Computed values

InB3N3P [R3m]
functional: DFT-PBEsol
remark: doubtful: the gap is so narrow that the bands may be inverted
mean electron mass: 0.43 m_e

H2O2SSeY2 [Pm, no. 6]
functional: DFT (r2SCAN)
mean electron mass: 2.19 m_e

BaTa2O6 (barium metatantalate) [P-31m, no. 162]
functional: MN12-L
remark: doubtful
mean electron mass: 2.01 m_e

CdS2SeTeZn3 [Pmm2, no. 25]
functional: DFT (r2SCAN)
mean electron mass: 0.15 m_e

Cd3HgSe3Te3Zn2 [Cm, no. 8]
functional: HSEsol
mean electron mass: 0.09 m_e

Al2AsInP2 [I-4m2, no. 119]
functional: DFT (LDA)
remark: doubtful
mean electron mass: 0.33 m_e

BiF2S2Sb [Pmn2_1, no. 31]
functional: rVV10
mean electron mass: 0.50 m_e

BaCa2O3 [Immm, no. 71]
functional: DFT (LDA)
mean electron mass: 0.57 m_e